Task: estimate the r2SCAN meta-GGA result for tetragonal MnCo (space group P4/nmm).
Answer: bulk modulus K 132 GPa

Task: estimate the r2SCAN meta-GGA result for triclinic MoSb2O8 (space group P-1).
Answer: bulk modulus K 108 GPa

Q: What does r2SCAN meta-GGA give for monoclinic BaSi2O5 (space group P2_1/c)?
A: The bulk modulus K is 68 GPa.

Q: What does DFT-LDA give for rhombohedral Mg2MoB4 (space group R-3m)?
A: The bulk modulus K is 155 GPa.

Q: What does r2SCAN meta-GGA give for hexagonal K2Nb6P3S6 (space group P-62m)?
A: The bulk modulus K is 78 GPa.

Task: estimate the r2SCAN meta-GGA result for triclinic LiZn5BeAl3As2S8 (space group P1).
Answer: bulk modulus K 70 GPa

Task: estimate the GGA-PBEsol result for rhombohedral La2YThN4 (space group R-3m).
Answer: bulk modulus K 152 GPa

Task: estimate the r2SCAN+rVV10 result for NiAs-type TiSb.
Answer: bulk modulus K 98 GPa

Q: What does r2SCAN meta-GGA give for Ni3Ga2Al (space group Cmmm)?
A: The bulk modulus K is 177 GPa.

Q: What does r2SCAN meta-GGA give for orthorhombic CoRu (space group Pmma)?
A: The bulk modulus K is 249 GPa.

Task: estimate the r2SCAN meta-GGA result for monoclinic AlHSiO4 (space group P2/m).
Answer: bulk modulus K 264 GPa

Q: What does r2SCAN+rVV10 give for orthorhombic AgTaF8 (space group Cmmm)?
A: The bulk modulus K is 49 GPa.